{"compound": "Ca4Pt7Ga6", "space_group": "No. 229", "system": "(111) facet", "method": "r2SCAN", "surface energy per unit area [J m-2]": 1.12}
{"compound": "Zr3As", "space_group": "No. 63", "system": "(011) facet", "method": "r2SCAN", "surface energy per unit area [J m-2]": 1.86}
{"compound": "NaPa3P4", "space_group": "No. 166", "system": "(0001) facet, a different cut", "method": "r2SCAN", "surface energy per unit area [J m-2]": 0.74}
{"compound": "Ir2Ga", "space_group": "Pm", "system": "(201) surface", "method": "r2SCAN", "surface energy per unit area [J m-2]": 1.77}
{"compound": "Ta3VNi2", "space_group": "No. 42", "system": "(131) facet", "method": "r2SCAN", "surface energy per unit area [J m-2]": 2.65}
{"compound": "Zr3Au4Sn4", "space_group": "No. 215", "system": "(311) facet", "method": "r2SCAN", "remark": "may be polar", "surface energy per unit area [J m-2]": 1.35}
{"compound": "Ac2Te3O12", "space_group": "C2/c", "system": "(110) surface", "method": "r2SCAN", "surface energy per unit area [J m-2]": 0.58}
{"compound": "K2CdZnP2", "space_group": "No. 59", "system": "(010) facet", "method": "r2SCAN", "surface energy per unit area [J m-2]": 0.42}
{"compound": "ScGa3Al2", "space_group": "P-4m2", "system": "(101) surface", "method": "r2SCAN", "surface energy per unit area [J m-2]": 0.90}
{"compound": "(CO2)2(SO3)", "space_group": "No. 5", "system": "(001) facet", "method": "r²SCAN+rVV10", "surface energy per unit area [J m-2]": 0.09}
{"compound": "Mg16Zn16Te31S", "space_group": "No. 35", "system": "(001) facet", "method": "r2SCAN", "surface energy per unit area [J m-2]": 0.50}
{"compound": "CaMgSnS4", "space_group": "No. 10", "system": "(10-1) facet", "method": "r²SCAN+rVV10", "surface energy per unit area [J m-2]": 0.57}
{"compound": "Ca5V2O10", "space_group": "No. 14", "system": "(001) facet", "method": "r²SCAN+U", "surface energy per unit area [J m-2]": 0.70}
{"compound": "Rb3Nb8O12", "space_group": "No. 99", "system": "(001) facet", "method": "r2SCAN", "surface energy per unit area [J m-2]": 0.09}
{"compound": "MgZnSn2As4", "space_group": "No. 82", "system": "(102) facet", "method": "r²SCAN+rVV10", "surface energy per unit area [J m-2]": 0.81}
{"compound": "Al2Ti5N3", "space_group": "No. 166", "system": "(01-12) facet", "method": "r2SCAN", "surface energy per unit area [J m-2]": 1.81}
{"compound": "Fe2Co", "space_group": "No. 164", "system": "(01-13) facet", "method": "r2SCAN", "surface energy per unit area [J m-2]": 2.69}
{"compound": "Zr2Co3Ga", "space_group": "No. 194", "system": "(10-13) facet, spin polarisation off", "method": "PBEsol", "surface energy per unit area [J m-2]": 2.25}
{"compound": "Ni5AlGe", "space_group": "No. 123", "system": "(102) facet", "method": "r2SCAN", "surface energy per unit area [J m-2]": 2.07}
{"compound": "yttrium nickelate", "space_group": "No. 62", "system": "(112) facet", "method": "r2SCAN", "surface energy per unit area [J m-2]": 1.50}
{"compound": "post-spinel NaCrTiO4", "system": "(001) facet", "method": "r2SCAN", "surface energy per unit area [J m-2]": 0.83}
{"compound": "CsY2CuSe4", "space_group": "Cmcm", "system": "(131) surface", "method": "r²SCAN+rVV10", "surface energy per unit area [J m-2]": 0.60}
{"compound": "WCo2Zn", "space_group": "No. 225", "system": "(111) facet", "method": "r2SCAN", "surface energy per unit area [J m-2]": 2.86}
{"compound": "Sr24MnNbW6N32", "space_group": "P1", "system": "(001) surface, no spin", "method": "r2SCAN", "remark": "may be polar", "surface energy per unit area [J m-2]": 0.97}
{"compound": "HfPt5Sn", "space_group": "No. 123", "system": "(112) facet", "method": "LDA", "surface energy per unit area [J m-2]": 1.86}
{"compound": "ordered Cd0.5Zn0.5Te", "space_group": "No. 115", "system": "(112) facet", "method": "r2SCAN", "surface energy per unit area [J m-2]": 0.28}
{"compound": "Na14Cd3Sb4O20", "space_group": "No. 2", "system": "(100) facet, a different cut", "method": "r2SCAN", "surface energy per unit area [J m-2]": 0.93}
{"compound": "Sr2AgO3", "space_group": "No. 71", "system": "(001) facet", "method": "r2SCAN", "surface energy per unit area [J m-2]": 0.80}
{"compound": "magnesium indium sulfide", "space_group": "No. 121", "system": "(110) facet", "method": "r2SCAN", "remark": "perhaps lowered by a distortion", "surface energy per unit area [J m-2]": 0.54}
{"compound": "Ba2PdHO2", "space_group": "No. 71", "system": "(114) facet", "method": "r²SCAN+rVV10", "surface energy per unit area [J m-2]": 0.97}
{"compound": "BeGa2GeAs4", "space_group": "No. 121", "system": "(110) facet", "method": "r2SCAN", "surface energy per unit area [J m-2]": 0.81}
{"compound": "NaMgAl13Te20", "space_group": "No. 1", "system": "(01-1) facet", "method": "r²SCAN+rVV10", "remark": "perhaps lowered by a distortion", "surface energy per unit area [J m-2]": 0.34}